Simulation summary

Task: estimate the r2SCAN-D4//ωB97X-D3(BJ) result for an intermediate of the gas-phase ligand exchange Ir(Me-amd)(CO)2 + SiH3N(CH3)2 → Ir(N(CH3)2)(CO)2 + SiH3N(C(CH3)(NCH3))(CH3) (singlet, with both the old and the new bonds; Me-amd: N,N'-dimethylacetamidinate) (remark: not checked against measurements).
Answer: H − H(separated reactants) at 298 K -9.5 kJ mol⁻¹

Task: estimate the PBEsol on HSE06 geometries result for interstitial Co in alpha-Al2O3 (R-3c) (charge 0, spin 1/2, about C1 symmetry, nucleus: O with 4 Al at 1.84 to 1.94 Å, 2.53 Å from the atom with the most spin) (remark: this charge is never the stable one).
Answer: ¹⁷O hyperfine coupling (A_xx + A_yy + A_zz)/3 22.3 MHz, ¹⁷O anisotropic HFCC A_aniso (A∥ = A_iso + 2A_aniso) 1.23 MHz, eQV_zz/h at the ¹⁷O nucleus 2.59 MHz and local spin population from Voronoi analysis -0.014 electrons

Q: What does RPBE at r2SCAN's lattice give for a pair made of substitutional beryllium on the gallium site and a vacant nitrogen site in gallium nitride (charge +2, Cs symmetry, local vibrational mode: the highest of 5)?
A: The mode frequency (harmonic) is 835 cm^-1.

Task: estimate the DFT-r2SCAN result for Au3 Hf1 (Pmmn, #59) (with the a axis shorter than b) (remark: not checked against measurements).
Answer: resistivity–mean free path product for transport along a, constant-λ approximation 16.2 ×10⁻¹⁶ Ω m², ρ₀λ product along b (constant mean free path approximation) 9.44 ×10⁻¹⁶ Ω m², product of bulk resistivity and electron mean free path for current along c, with constant mean free path 22.2 ×10⁻¹⁶ Ω m² and direction-averaged ρ₀λ product (constant mean free path approximation) 14.1 ×10⁻¹⁶ Ω m²